SrInSnBi [Pmmm, orthorhombic] by r2SCAN+rVV10 → interband contribution to ε2 at 0.5 eV 84, interband contribution to ε2 at 0.75 eV 55, interband contribution to ε2 at 1 eV 48, interband contribution to ε2 at 1.25 eV 34, interband contribution to ε2 at 1.5 eV 27, interband contribution to ε2 at 2 eV 19